Calculated properties

Q: What does r²SCAN shifted to the HSE06 gap give for barium bromate (Fdd2)?
A: The index of refraction for a-polarized light (589 nm) is 1.79, the refractive index nb at 589 nm is 1.80 and the refractive index for 589 nm light polarised parallel to the c-axis is 1.70.

Task: estimate the r²SCAN result for PdAu4Zn3 (I4/mmm).
Answer: unscreened free-electron (Drude) plasma energy 7.05 eV, lowest bare plasma energy over all polarisations 5.92 eV, plasmonic FOM (−Re ε/Im ε) at 633 nm 1.3, percentage of solar radiation absorbed by an opaque slab 25 %, luminous transmittance T_lum for a 10 nm thin film 34 % and bandwidth of hyperbolic dispersion 0.00 eV

Task: estimate the r²SCAN result for EuBe2P2 (P-3m1).
Answer: magnetization 0.98 T and spin polarization at the Fermi level 100 %

Q: What does r²SCAN give for ScAlB3 (Cmcm) (remark: metallic, and in good metals electrons carry most of the heat)?
A: The bulk-to-shear modulus ratio is 1.01, the speed of sound (longitudinal) is 11.2 km/s, the transverse speed of sound is 7.30 km/s, the mean sound speed is 8.00 km/s, the characteristic Debye temperature Θ is 1109 K and the κL,min is 3.1 W m⁻¹ K⁻¹.